At the r2SCAN level, the (0001) surface of FeTa2N3 (P63/mmc) (remark: perhaps lowered by a distortion) shows a surface energy per unit area of 2.27 J/m^2.

According to r2SCAN+rVV10, a (1 0 3) slab of MgCdS2 (I-42d, tetragonal) has a surface energy per unit area of 0.84 J/m^2.

At the r2SCAN+rVV10 level, the (10-1) surface of Ge2NbOF7 (Pc) (remark: perhaps lowered by a distortion) shows a surface energy per unit area of 0.28 J/m^2.

At the r2SCAN level, the (10-12) surface of HfTi2Mo3C6 (P6322) shows a surface energy per unit area of 3.00 J/m^2.